Relaxed structures from a DFT study of these cases:
- a 2-atom Nb cluster on α-cristobalite SiO2(101) with 4.9 single silanols per nm²
- a single Nb adatom on α-cristobalite SiO2(101) with 4.9 single silanols per nm²
- a 3-atom Nb cluster on α-cristobalite SiO2(101) with 4.9 single silanols per nm²
- a 4-atom Nb cluster on α-cristobalite SiO2(101) with 4.9 single silanols per nm²
- a 5-atom Nb cluster on α-cristobalite SiO2(101) with 4.9 single silanols per nm²
- a 6-atom Nb cluster on α-cristobalite SiO2(101) with 4.9 single silanols per nm²

They can include metastable forms and reference structures, such as a clean host or a free molecule. Learned potentials proposed many of the starting structures, and made any amorphous part.

A slab (H16Nb2O64Si32), relaxed in PBEsol with the first 40 atoms held:
114
Lattice="12.8567 0 0 -2.0524 12.6918 0 0 0 26.8" pbc="T T F"
H 7.08 2.814 2
H 3.353 5.987 2
H -0.375 9.16 2
H 8.755 12.333 2
H 1.73 0.184 2.474
H 10.859 3.357 2.474
H 7.132 6.53 2.474
H 3.405 9.703 2.474
O 5.86 1.102 3.332
O 2.133 4.275 3.332
O 11.262 7.448 3.332
O 7.535 10.621 3.332
Si 6.589 2.542 3.355
Si 2.862 5.715 3.355
Si -0.866 8.888 3.355
Si 8.264 12.061 3.355
Si 2.254 0.294 3.843
O 9.267 0.518 3.774
Si 11.383 3.467 3.843
O 5.539 3.691 3.774
Si 7.656 6.64 3.843
O 1.812 6.864 3.774
Si 3.929 9.813 3.843
O 10.941 10.037 3.774
O 0 2.816 3.898
O 9.129 5.989 3.898
O 5.402 9.162 3.898
O 1.675 12.335 3.898
Si 5.232 0.017 4.345
O 2.383 1.84 4.29
Si 1.505 3.19 4.345
O 11.512 5.013 4.29
Si 10.634 6.363 4.345
O 7.785 8.186 4.29
Si 6.907 9.536 4.345
O 4.058 11.359 4.29
O 7.806 2.578 4.414
O 4.078 5.75 4.414
O 0.351 8.923 4.414
O 9.48 12.096 4.414
Si 9.107 1.724 4.882
O 10.419 2.672 4.877
Si 5.368 4.885 4.854
O 6.681 5.84 4.885
Si 1.658 8.063 4.87
O 2.96 9.027 4.878
Si 10.785 11.24 4.863
O -0.766 12.195 4.882
O 5.28 0.675 5.821
O 1.532 3.835 5.829
O 10.666 6.97 5.852
O 6.915 10.135 5.856
O 5.041 4.264 6.313
O 8.932 1.236 6.427
O 1.513 7.51 6.389
O 10.612 10.682 6.384
O 1.817 11.63 7.199
Si 4.601 0.387 7.254
O 0.069 2.177 7.259
Si 0.871 3.592 7.283
O 9.218 5.281 7.278
Si 10.027 6.68 7.315
Si 6.278 9.885 7.322
O 5.489 8.47 7.362
O 3.517 1.542 7.586
O -0.135 4.809 7.627
O 9.004 7.919 7.642
O 5.278 11.107 7.684
Si 5.62 4.379 7.82
O 7.097 3.737 7.854
Si 1.984 7.706 7.94
Si -1.741 10.919 7.914
Si 9.368 1.442 7.993
O 10.849 0.828 8.243
O 5.792 5.944 8.234
O 3.442 7.065 8.239
O -0.268 10.318 8.189
O 2.114 9.273 8.345
O -1.686 12.475 8.327
O 5.755 0.44 8.394
Si 12.409 1.185 8.447
O 2.046 3.593 8.404
Si 8.514 4.328 8.423
O 7.482 9.919 8.427
Si 1.297 10.665 8.407
O 9.436 2.977 8.511
O 11.17 6.726 8.464
Si 5.015 7.373 8.486
Si 8.835 9.094 8.726
Si 3.317 2.654 8.759
Si -0.327 5.899 8.827
Si 5.016 12.269 8.791
O 8.343 0.564 8.909
O 4.634 3.6 8.852
O 0.897 6.964 8.879
O 10.091 10.089 8.883
O 8.322 5.156 9.779
O 1.548 11.427 9.84
O -0.175 1.878 9.902
O 5.513 7.778 9.964
H 2.485 11.412 10.14
H 3.205 0.964 10.229
H 0.77 1.909 10.171
O 2.919 1.898 10.157
O 8.613 8.348 10.218
O 4.585 11.587 10.223
H -0.648 4.247 10.309
O -0.42 5.194 10.281
Nb 7.183 6.686 10.453
H 5.067 10.788 10.495
H 9.152 8.609 10.984
H 6.11 5.094 11.27
Nb 6.782 6.151 12.587
H 8.508 5.79 12.698

A slab (H16Nb2O64Si32, net moment 2 μB), relaxed in rev-vdW-DF2 with the first 40 atoms held:
114
Lattice="12.8567 0 0 -2.0524 12.6918 0 0 0 26.8" pbc="T T F"
H 7.08 2.814 2
H 3.353 5.987 2
H -0.375 9.16 2
H 8.755 12.333 2
H 1.73 0.184 2.474
H 10.859 3.357 2.474
H 7.132 6.53 2.474
H 3.405 9.703 2.474
O 5.86 1.102 3.332
O 2.133 4.275 3.332
O 11.262 7.448 3.332
O 7.535 10.621 3.332
Si 6.589 2.542 3.355
Si 2.862 5.715 3.355
Si -0.866 8.888 3.355
Si 8.264 12.061 3.355
Si 2.254 0.294 3.843
O 9.267 0.518 3.774
Si 11.383 3.467 3.843
O 5.539 3.691 3.774
Si 7.656 6.64 3.843
O 1.812 6.864 3.774
Si 3.929 9.813 3.843
O 10.941 10.037 3.774
O 0 2.816 3.898
O 9.129 5.989 3.898
O 5.402 9.162 3.898
O 1.675 12.335 3.898
Si 5.232 0.017 4.345
O 2.383 1.84 4.29
Si 1.505 3.19 4.345
O 11.512 5.013 4.29
Si 10.634 6.363 4.345
O 7.785 8.186 4.29
Si 6.907 9.536 4.345
O 4.058 11.359 4.29
O 7.806 2.578 4.414
O 4.078 5.75 4.414
O 0.351 8.923 4.414
O 9.48 12.096 4.414
Si 9.105 1.714 4.875
O 10.414 2.675 4.892
Si 5.374 4.889 4.87
O 6.689 5.843 4.894
Si 1.649 8.062 4.866
O 2.964 9.016 4.891
Si 10.784 11.236 4.868
O -0.765 12.196 4.89
O 5.278 0.674 5.828
O 1.525 3.843 5.832
O 6.948 10.154 5.85
O 10.658 6.983 5.852
O 8.901 1.131 6.381
O 5.119 4.324 6.375
O 1.411 7.48 6.362
O 10.607 10.648 6.375
O 1.85 11.602 7.219
Si 4.627 0.368 7.278
O 0.092 2.147 7.254
Si 0.877 3.575 7.294
O 9.253 5.292 7.315
Si 10.053 6.716 7.334
O 5.561 8.416 7.277
Si 6.313 9.865 7.312
O 3.544 1.521 7.636
O -0.153 4.769 7.67
O 9.025 7.931 7.701
O 5.254 11.042 7.67
Si 9.422 1.283 7.922
Si 5.655 4.412 7.907
Si 1.972 7.646 7.882
Si -1.696 10.872 7.894
O 7.146 3.777 7.997
O 3.439 6.95 7.993
O 10.906 0.653 8.101
O -0.233 10.21 8.114
O 2.175 9.205 8.295
O -1.559 12.44 8.276
O 5.799 0.412 8.408
Si 12.442 1.094 8.397
O 9.541 2.847 8.366
O 2.061 3.581 8.408
Si 8.665 4.212 8.383
O 5.809 5.978 8.401
Si 4.945 7.389 8.384
O 7.485 9.91 8.447
Si 1.322 10.586 8.388
O 11.213 6.745 8.464
Si 3.331 2.649 8.797
Si 8.85 9.106 8.808
Si 5.037 12.197 8.805
O 8.398 0.468 8.891
O 4.654 3.597 8.885
Si -0.311 5.886 8.857
O 0.955 6.905 8.895
O 10.111 10.118 8.889
O 8.763 4.962 9.848
O 12.565 1.759 9.884
O 5.165 8.088 9.854
O 1.518 11.297 9.853
H 0.611 1.848 10.247
O 2.934 1.935 10.215
H 2.425 11.251 10.22
O 4.636 11.506 10.237
O -0.409 5.228 10.336
O 8.684 8.428 10.317
H 3.269 1.033 10.37
H 11.938 4.409 10.449
Nb 7.145 6.649 10.456
H 5.057 10.657 10.462
H 8.291 4.61 10.683
H 5.105 7.489 10.741
H 9.178 8.795 11.073
Nb 6.436 5.924 12.326

A slab (H16Nb3O64Si32, net moment 1 μB), relaxed in r2SCAN+rVV10 with the first 40 atoms held:
115
Lattice="12.8567 0 0 -2.0524 12.6918 0 0 0 26.8" pbc="T T F"
H 7.08 2.814 2
H 3.353 5.987 2
H -0.375 9.16 2
H 8.755 12.333 2
H 1.73 0.184 2.474
H 10.859 3.357 2.474
H 7.132 6.53 2.474
H 3.405 9.703 2.474
O 5.86 1.102 3.332
O 2.133 4.275 3.332
O 11.262 7.448 3.332
O 7.535 10.621 3.332
Si 6.589 2.542 3.355
Si 2.862 5.715 3.355
Si -0.866 8.888 3.355
Si 8.264 12.061 3.355
Si 2.254 0.294 3.843
O 9.267 0.518 3.774
Si 11.383 3.467 3.843
O 5.539 3.691 3.774
Si 7.656 6.64 3.843
O 1.812 6.864 3.774
Si 3.929 9.813 3.843
O 10.941 10.037 3.774
O 0 2.816 3.898
O 9.129 5.989 3.898
O 5.402 9.162 3.898
O 1.675 12.335 3.898
Si 5.232 0.017 4.345
O 2.383 1.84 4.29
Si 1.505 3.19 4.345
O 11.512 5.013 4.29
Si 10.634 6.363 4.345
O 7.785 8.186 4.29
Si 6.907 9.536 4.345
O 4.058 11.359 4.29
O 7.806 2.578 4.414
O 4.078 5.75 4.414
O 0.351 8.923 4.414
O 9.48 12.096 4.414
Si 9.099 1.718 4.847
Si 5.373 4.894 4.836
Si 1.651 8.066 4.845
O 10.41 2.665 4.867
O 6.68 5.841 4.867
O 2.953 9.022 4.862
Si 10.78 11.238 4.858
O -0.774 12.195 4.862
O 5.283 0.659 5.82
O 10.692 6.973 5.84
O 6.941 10.171 5.826
O 1.532 3.787 5.858
O 8.848 1.137 6.331
O 5.105 4.305 6.312
O 1.471 7.475 6.331
O 10.607 10.681 6.364
O 5.591 8.423 7.237
O 1.861 11.586 7.196
Si 4.662 0.321 7.258
Si 0.942 3.566 7.345
O 9.391 5.248 7.299
Si 10.135 6.69 7.332
Si 6.331 9.86 7.282
O 0.22 2.119 7.386
O 3.595 1.48 7.642
O 9.056 7.857 7.674
O 5.278 11.021 7.67
Si 9.422 1.269 7.835
O 7.219 3.805 7.777
Si 5.753 4.455 7.779
O -0.041 4.742 7.78
Si 2.006 7.642 7.842
O 10.902 0.633 7.881
Si -1.74 10.836 7.897
O 3.49 7.021 8.028
O -0.251 10.24 8.075
O 5.872 5.994 8.233
O 9.55 2.815 8.294
Si 8.69 4.198 8.311
Si 5.032 7.37 8.338
O 2.135 9.202 8.265
Si 1.297 10.577 8.343
O 5.826 0.368 8.375
Si 12.38 1.048 8.389
O 2.19 3.563 8.442
O 11.293 6.757 8.447
O 7.513 9.884 8.381
O -1.652 12.383 8.358
Si 3.522 2.656 8.725
O 8.432 0.454 8.824
O 4.8 3.62 8.791
O 0.989 6.866 8.821
Si 8.825 9.02 8.771
O 10.104 10.006 8.841
Si 5.079 12.191 8.77
Si -0.416 5.731 9.076
H 11.194 3.664 9.43
O 11.218 4.555 9.813
O 8.543 4.807 9.807
O 5.191 8.005 9.83
O 1.492 11.294 9.797
O 12.24 1.671 9.876
H 2.396 11.298 10.142
O 3.299 2.069 10.244
H -0.04 2.421 10.182
H 9.429 4.856 10.207
H 6.08 7.953 10.206
O 8.448 8.387 10.225
O 4.694 11.552 10.218
H 3.119 1.125 10.35
H 8.953 7.623 10.515
H 5.181 10.776 10.508
Nb 1.895 4.105 10.843
Nb 1.261 6.474 10.954
Nb -0.281 4.732 11.546

A slab (H16Nb3O64Si32, net moment 1 μB), relaxed in r2SCAN+rVV10 with the first 40 atoms held:
115
Lattice="12.8567 0 0 -2.0524 12.6918 0 0 0 26.8" pbc="T T F"
H 7.08 2.814 2
H 3.353 5.987 2
H -0.375 9.16 2
H 8.755 12.333 2
H 1.73 0.184 2.474
H 10.859 3.357 2.474
H 7.132 6.53 2.474
H 3.405 9.703 2.474
O 5.86 1.102 3.332
O 2.133 4.275 3.332
O 11.262 7.448 3.332
O 7.535 10.621 3.332
Si 6.589 2.542 3.355
Si 2.862 5.715 3.355
Si -0.866 8.888 3.355
Si 8.264 12.061 3.355
Si 2.254 0.294 3.843
O 9.267 0.518 3.774
Si 11.383 3.467 3.843
O 5.539 3.691 3.774
Si 7.656 6.64 3.843
O 1.812 6.864 3.774
Si 3.929 9.813 3.843
O 10.941 10.037 3.774
O 0 2.816 3.898
O 9.129 5.989 3.898
O 5.402 9.162 3.898
O 1.675 12.335 3.898
Si 5.232 0.017 4.345
O 2.383 1.84 4.29
Si 1.505 3.19 4.345
O 11.512 5.013 4.29
Si 10.634 6.363 4.345
O 7.785 8.186 4.29
Si 6.907 9.536 4.345
O 4.058 11.359 4.29
O 7.806 2.578 4.414
O 4.078 5.75 4.414
O 0.351 8.923 4.414
O 9.48 12.096 4.414
Si 9.1 1.718 4.847
Si 5.374 4.895 4.838
Si 1.651 8.066 4.845
O 10.411 2.664 4.867
O 6.681 5.841 4.866
O 2.952 9.023 4.86
Si 10.78 11.238 4.851
O -0.776 12.197 4.864
O 5.276 0.665 5.819
O 10.684 6.966 5.842
O 6.955 10.174 5.823
O 1.524 3.786 5.86
O 8.854 1.131 6.331
O 5.114 4.315 6.319
O 1.473 7.477 6.331
O 10.604 10.664 6.351
O 5.598 8.414 7.211
O 1.834 11.61 7.189
Si 4.653 0.336 7.26
Si 0.923 3.588 7.347
O 9.387 5.245 7.32
Si 10.129 6.689 7.338
Si 6.333 9.853 7.271
O 0.156 2.155 7.373
O 5.272 11.011 7.646
O 3.595 1.498 7.652
O 9.05 7.86 7.673
Si 9.402 1.261 7.843
O 7.212 3.811 7.81
Si 5.747 4.464 7.796
O -0.03 4.784 7.787
Si 2.011 7.662 7.84
O 10.886 0.622 7.925
Si -1.737 10.818 7.878
O 3.492 7.032 8.019
O -0.25 10.225 8.064
O 2.159 9.229 8.237
Si 12.387 1.035 8.348
O 9.535 2.801 8.31
Si 8.69 4.195 8.338
O 5.868 6.003 8.255
Si 5.032 7.382 8.331
Si 1.295 10.585 8.331
O -1.644 12.377 8.312
O 5.821 0.358 8.374
O 2.158 3.552 8.45
O 7.506 9.879 8.381
O 11.283 6.777 8.452
Si 3.503 2.667 8.745
O 8.414 0.436 8.826
O 4.776 3.639 8.797
O 0.986 6.92 8.827
Si 8.823 9.02 8.773
O 10.098 10.017 8.835
Si 5.065 12.163 8.761
Si -0.405 5.777 9.09
H 11.315 3.671 9.495
O 12.429 1.723 9.831
O 11.228 4.581 9.814
O 8.553 4.794 9.836
O 5.197 8.064 9.805
O 1.472 11.296 9.79
H 2.373 11.311 10.14
H 9.444 4.854 10.223
H 6.066 7.958 10.212
O 8.463 8.403 10.235
O 4.696 11.484 10.195
O 3.284 2.08 10.26
H 3.091 1.139 10.358
H 5.047 10.603 10.36
H 12.168 1.201 10.594
H 9.021 7.694 10.567
Nb 1.822 4.155 10.834
Nb 1.254 6.547 10.982
Nb -0.302 4.859 11.567

A slab (H16Nb3O64Si32, net moment 1 μB), relaxed in r2SCAN+rVV10 with the first 40 atoms held:
115
Lattice="12.8567 0 0 -2.0524 12.6918 0 0 0 26.8" pbc="T T F"
H 7.08 2.814 2
H 3.353 5.987 2
H -0.375 9.16 2
H 8.755 12.333 2
H 1.73 0.184 2.474
H 10.859 3.357 2.474
H 7.132 6.53 2.474
H 3.405 9.703 2.474
O 5.86 1.102 3.332
O 2.133 4.275 3.332
O 11.262 7.448 3.332
O 7.535 10.621 3.332
Si 6.589 2.542 3.355
Si 2.862 5.715 3.355
Si -0.866 8.888 3.355
Si 8.264 12.061 3.355
Si 2.254 0.294 3.843
O 9.267 0.518 3.774
Si 11.383 3.467 3.843
O 5.539 3.691 3.774
Si 7.656 6.64 3.843
O 1.812 6.864 3.774
Si 3.929 9.813 3.843
O 10.941 10.037 3.774
O 0 2.816 3.898
O 9.129 5.989 3.898
O 5.402 9.162 3.898
O 1.675 12.335 3.898
Si 5.232 0.017 4.345
O 2.383 1.84 4.29
Si 1.505 3.19 4.345
O 11.512 5.013 4.29
Si 10.634 6.363 4.345
O 7.785 8.186 4.29
Si 6.907 9.536 4.345
O 4.058 11.359 4.29
O 7.806 2.578 4.414
O 4.078 5.75 4.414
O 0.351 8.923 4.414
O 9.48 12.096 4.414
Si 1.649 8.065 4.837
Si 10.784 11.241 4.845
Si 9.102 1.719 4.853
O 10.407 2.67 4.865
Si 5.37 4.89 4.851
O 6.679 5.842 4.866
O 2.954 9.018 4.864
O -0.774 12.197 4.864
O 5.284 0.665 5.818
O 1.516 3.848 5.821
O 6.936 10.138 5.844
O 10.684 6.952 5.857
O 8.897 1.131 6.345
O 5.118 4.317 6.338
O 1.421 7.463 6.306
O 10.623 10.663 6.346
O 1.84 11.633 7.204
Si 4.639 0.374 7.261
O 0.098 2.213 7.256
Si 0.907 3.63 7.3
O 9.28 5.29 7.314
Si 10.059 6.704 7.324
O 5.551 8.437 7.307
Si 6.301 9.868 7.297
O 3.59 1.535 7.627
O 9.029 7.933 7.626
O -0.025 4.852 7.743
O 5.266 11.05 7.652
Si 1.956 7.65 7.81
Si 9.407 1.305 7.872
O 7.151 3.829 7.919
Si 5.671 4.447 7.852
Si -1.702 10.892 7.857
O 10.898 0.705 8.035
O 3.419 6.97 7.958
O -0.239 10.264 8.101
O 2.158 9.217 8.182
O -1.605 12.459 8.227
Si 12.426 1.121 8.325
O 9.488 2.849 8.311
O 5.783 5.997 8.311
Si 4.931 7.365 8.346
Si 1.325 10.589 8.336
O 5.806 0.394 8.382
O 2.105 3.561 8.383
Si 8.648 4.23 8.375
O 7.478 9.895 8.416
O 11.17 6.764 8.517
Si 8.848 9.103 8.722
O 8.409 0.467 8.833
Si 3.385 2.67 8.766
O 4.689 3.626 8.839
O 0.904 6.97 8.807
O 10.105 10.106 8.815
Si 5.054 12.21 8.764
Si -0.415 5.758 9.085
H 11.685 3.554 9.702
O 12.53 1.771 9.822
O 11.343 4.463 9.765
O 5.061 8.076 9.814
O 1.558 11.239 9.813
O 8.557 4.887 9.856
H 2.473 11.236 10.129
H 0.563 1.865 10.19
O 3.021 1.976 10.191
O 8.809 8.434 10.231
O 4.677 11.535 10.2
H 9.427 4.956 10.285
H 3.391 1.107 10.376
H 8.151 7.742 10.374
H 5.158 10.741 10.452
H 4.688 7.592 10.557
Nb 11.097 7.566 10.786
Nb 0.618 7.264 10.993
Nb 11.946 5.512 11.638

A slab (H16Nb3O64Si32, net moment 1 μB), relaxed in r2SCAN+rVV10 with the first 40 atoms held:
115
Lattice="12.8567 0 0 -2.0524 12.6918 0 0 0 26.8" pbc="T T F"
H 7.08 2.814 2
H 3.353 5.987 2
H -0.375 9.16 2
H 8.755 12.333 2
H 1.73 0.184 2.474
H 10.859 3.357 2.474
H 7.132 6.53 2.474
H 3.405 9.703 2.474
O 5.86 1.102 3.332
O 2.133 4.275 3.332
O 11.262 7.448 3.332
O 7.535 10.621 3.332
Si 6.589 2.542 3.355
Si 2.862 5.715 3.355
Si -0.866 8.888 3.355
Si 8.264 12.061 3.355
Si 2.254 0.294 3.843
O 9.267 0.518 3.774
Si 11.383 3.467 3.843
O 5.539 3.691 3.774
Si 7.656 6.64 3.843
O 1.812 6.864 3.774
Si 3.929 9.813 3.843
O 10.941 10.037 3.774
O 0 2.816 3.898
O 9.129 5.989 3.898
O 5.402 9.162 3.898
O 1.675 12.335 3.898
Si 5.232 0.017 4.345
O 2.383 1.84 4.29
Si 1.505 3.19 4.345
O 11.512 5.013 4.29
Si 10.634 6.363 4.345
O 7.785 8.186 4.29
Si 6.907 9.536 4.345
O 4.058 11.359 4.29
O 7.806 2.578 4.414
O 4.078 5.75 4.414
O 0.351 8.923 4.414
O 9.48 12.096 4.414
Si 9.111 1.723 4.848
Si 10.771 11.24 4.844
O 10.41 2.679 4.862
Si 5.377 4.889 4.86
O 6.679 5.847 4.862
Si 1.649 8.064 4.856
O 2.952 9.021 4.866
O -0.77 12.18 4.869
O 5.253 0.617 5.844
O 1.543 3.846 5.813
O 10.684 7.017 5.814
O 6.918 10.156 5.837
O 10.473 10.688 6.331
O 8.971 1.149 6.352
O 5.197 4.305 6.358
O 1.445 7.513 6.362
O 0.26 2.065 7.233
O 9.239 5.317 7.182
Si 4.663 0.373 7.322
Si 0.939 3.538 7.27
Si 10.027 6.728 7.253
O 5.54 8.484 7.323
Si 6.323 9.896 7.312
O 1.844 11.632 7.358
O -0.149 4.673 7.64
O 9.003 7.916 7.616
O 3.634 1.554 7.691
O 5.323 11.108 7.698
O -0.328 10.137 7.823
Si 11.056 10.801 7.826
Si 9.519 1.381 7.86
Si 5.705 4.487 7.891
Si 1.944 7.64 7.898
O 10.988 0.758 8.09
O 7.193 3.886 8.083
O 3.428 7.047 8.059
O 9.614 2.943 8.243
Si 8.73 4.291 8.336
O 5.805 6.048 8.283
Si 1.145 10.537 8.315
O -1.588 12.334 8.313
O 5.872 0.402 8.4
Si 12.542 1.068 8.38
O 2.123 3.615 8.36
O 11.192 6.715 8.372
Si 4.959 7.419 8.409
O 2.02 9.195 8.374
O 7.516 9.928 8.4
O 8.485 0.608 8.83
Si 3.396 2.716 8.808
Si -0.367 5.83 8.756
O 0.922 6.803 8.829
Si 8.802 9.026 8.778
O 10.094 10.004 8.845
Si 5.18 12.298 8.774
O 4.7 3.674 8.864
O -0.091 1.755 9.835
O 8.93 5.007 9.788
O 5.023 8.035 9.901
O 1.055 11.152 9.853
H 0.369 11.811 10.024
H 0.825 1.793 10.158
O 2.936 2.052 10.212
H 9.82 4.945 10.161
O -0.746 5.153 10.186
O 8.486 8.311 10.196
H 8.711 7.378 10.286
H 5.879 8.252 10.284
O 5.034 11.621 10.265
H -0.348 4.303 10.398
H 3.523 1.339 10.653
H 5.184 12.217 11.052
Nb 2.907 11.643 11.157
Nb 5.089 0.909 12.48
Nb 2.598 11.689 13.591

A slab (H16Nb3O64Si32, net moment 1 μB), relaxed in r2SCAN+rVV10 with the first 40 atoms held:
115
Lattice="12.8567 0 0 -2.0524 12.6918 0 0 0 26.8" pbc="T T F"
H 7.08 2.814 2
H 3.353 5.987 2
H -0.375 9.16 2
H 8.755 12.333 2
H 1.73 0.184 2.474
H 10.859 3.357 2.474
H 7.132 6.53 2.474
H 3.405 9.703 2.474
O 5.86 1.102 3.332
O 2.133 4.275 3.332
O 11.262 7.448 3.332
O 7.535 10.621 3.332
Si 6.589 2.542 3.355
Si 2.862 5.715 3.355
Si -0.866 8.888 3.355
Si 8.264 12.061 3.355
Si 2.254 0.294 3.843
O 9.267 0.518 3.774
Si 11.383 3.467 3.843
O 5.539 3.691 3.774
Si 7.656 6.64 3.843
O 1.812 6.864 3.774
Si 3.929 9.813 3.843
O 10.941 10.037 3.774
O 0 2.816 3.898
O 9.129 5.989 3.898
O 5.402 9.162 3.898
O 1.675 12.335 3.898
Si 5.232 0.017 4.345
O 2.383 1.84 4.29
Si 1.505 3.19 4.345
O 11.512 5.013 4.29
Si 10.634 6.363 4.345
O 7.785 8.186 4.29
Si 6.907 9.536 4.345
O 4.058 11.359 4.29
O 7.806 2.578 4.414
O 4.078 5.75 4.414
O 0.351 8.923 4.414
O 9.48 12.096 4.414
Si 9.099 1.718 4.849
Si 5.373 4.894 4.837
Si 1.651 8.066 4.846
O 10.411 2.665 4.869
O 6.681 5.841 4.869
O 2.953 9.022 4.864
Si 10.78 11.238 4.858
O -0.774 12.195 4.864
O 5.284 0.661 5.821
O 10.691 6.974 5.84
O 6.943 10.174 5.825
O 1.532 3.787 5.859
O 8.846 1.137 6.333
O 5.104 4.305 6.314
O 1.474 7.474 6.334
O 10.605 10.677 6.365
O 5.59 8.421 7.229
O 1.857 11.587 7.194
Si 4.659 0.321 7.258
Si 0.937 3.566 7.345
O 9.388 5.246 7.298
Si 10.131 6.69 7.332
Si 6.329 9.86 7.278
O 0.212 2.119 7.384
O 3.591 1.481 7.639
O 9.05 7.855 7.673
O 5.272 11.019 7.664
Si 9.418 1.267 7.839
O 7.214 3.803 7.786
Si 5.75 4.455 7.783
O -0.045 4.744 7.779
Si 2.005 7.644 7.846
O 10.898 0.63 7.889
Si -1.743 10.834 7.898
O 3.489 7.025 8.038
O -0.253 10.238 8.078
O 5.87 5.996 8.237
O 9.546 2.814 8.3
Si 8.687 4.198 8.314
Si 5.033 7.374 8.338
O 2.134 9.205 8.268
Si 1.294 10.579 8.343
O 5.821 0.368 8.377
Si 12.378 1.048 8.39
O 2.183 3.561 8.443
O 11.287 6.757 8.449
O 7.508 9.886 8.38
O -1.654 12.383 8.355
Si 3.518 2.655 8.726
O 8.425 0.451 8.826
O 4.793 3.622 8.794
O 0.987 6.868 8.823
Si 8.82 9.019 8.771
O 10.1 10.004 8.843
Si 5.074 12.185 8.77
Si -0.421 5.732 9.076
H 11.19 3.665 9.424
O 11.219 4.554 9.813
O 8.545 4.814 9.809
O 5.204 8.022 9.825
O 1.489 11.301 9.796
O 12.247 1.669 9.879
H 2.394 11.308 10.139
O 3.295 2.064 10.244
H -0.035 2.425 10.179
H 9.431 4.861 10.208
H 6.095 7.97 10.195
O 8.438 8.384 10.223
O 4.689 11.536 10.213
H 3.111 1.121 10.348
H 8.939 7.618 10.514
H 5.143 10.728 10.471
Nb 1.898 4.103 10.841
Nb 1.246 6.476 10.956
Nb -0.274 4.722 11.545

A slab (H16Nb3O64Si32, net moment 1 μB), relaxed in r2SCAN+rVV10 with the first 40 atoms held:
115
Lattice="12.8567 0 0 -2.0524 12.6918 0 0 0 26.8" pbc="T T F"
H 7.08 2.814 2
H 3.353 5.987 2
H -0.375 9.16 2
H 8.755 12.333 2
H 1.73 0.184 2.474
H 10.859 3.357 2.474
H 7.132 6.53 2.474
H 3.405 9.703 2.474
O 5.86 1.102 3.332
O 2.133 4.275 3.332
O 11.262 7.448 3.332
O 7.535 10.621 3.332
Si 6.589 2.542 3.355
Si 2.862 5.715 3.355
Si -0.866 8.888 3.355
Si 8.264 12.061 3.355
Si 2.254 0.294 3.843
O 9.267 0.518 3.774
Si 11.383 3.467 3.843
O 5.539 3.691 3.774
Si 7.656 6.64 3.843
O 1.812 6.864 3.774
Si 3.929 9.813 3.843
O 10.941 10.037 3.774
O 0 2.816 3.898
O 9.129 5.989 3.898
O 5.402 9.162 3.898
O 1.675 12.335 3.898
Si 5.232 0.017 4.345
O 2.383 1.84 4.29
Si 1.505 3.19 4.345
O 11.512 5.013 4.29
Si 10.634 6.363 4.345
O 7.785 8.186 4.29
Si 6.907 9.536 4.345
O 4.058 11.359 4.29
O 7.806 2.578 4.414
O 4.078 5.75 4.414
O 0.351 8.923 4.414
O 9.48 12.096 4.414
Si 10.783 11.24 4.846
Si 9.105 1.716 4.852
O 10.404 2.677 4.864
Si 5.378 4.894 4.856
O 6.683 5.846 4.863
Si 1.648 8.064 4.851
O 2.952 9.017 4.863
O -0.776 12.198 4.862
O 5.253 0.661 5.825
O 1.529 3.835 5.822
O 10.62 6.996 5.834
O 6.949 10.178 5.82
O 8.92 1.116 6.341
O 1.42 7.485 6.339
O 10.616 10.651 6.34
O 5.195 4.338 6.362
O 0.036 2.212 7.237
O 5.506 8.504 7.222
Si 4.606 0.416 7.279
Si 0.854 3.607 7.264
O 9.214 5.361 7.335
Si 10.006 6.776 7.306
Si 6.274 9.925 7.259
O 1.78 11.686 7.259
O 3.59 1.62 7.629
O -0.141 4.83 7.601
O 5.247 11.127 7.578
O 8.993 7.981 7.686
Si 9.408 1.303 7.874
Si 5.659 4.545 7.902
Si 1.96 7.682 7.853
Si -1.73 10.912 7.854
O 3.428 7.042 8
O 10.886 0.709 8.113
O 7.132 3.917 8.137
O -0.281 10.267 8.125
O 9.517 2.879 8.227
O 2.098 9.246 8.226
O -1.597 12.484 8.176
O 5.792 6.105 8.302
O 5.778 0.433 8.396
Si 12.425 1.129 8.355
O 2.012 3.599 8.392
Si 8.684 4.242 8.374
O 11.19 6.81 8.399
Si 4.941 7.487 8.363
O 7.445 9.978 8.38
Si 1.272 10.623 8.379
Si 8.798 9.184 8.745
Si 5.029 12.23 8.747
O 8.366 0.524 8.833
Si 3.341 2.756 8.76
O 4.61 3.753 8.84
Si -0.353 5.944 8.761
O 0.936 6.914 8.845
O 10.046 10.193 8.822
O -0.22 1.754 9.839
O 5.099 8.261 9.774
O 8.92 4.804 9.909
O 1.493 11.263 9.856
O 4.687 11.48 10.147
H 0.682 1.725 10.184
O 2.973 2.074 10.19
O -0.722 5.235 10.177
O 8.628 8.478 10.221
H 2.395 11.223 10.201
H 9.802 4.685 10.296
H 5.001 10.572 10.259
H 3.492 1.323 10.491
H -0.156 4.529 10.502
H 5.521 7.733 10.545
Nb 7.707 6.489 10.952
H 8.629 8.995 11.039
Nb 5.777 6.219 12.537
Nb 7.838 6.5 13.293
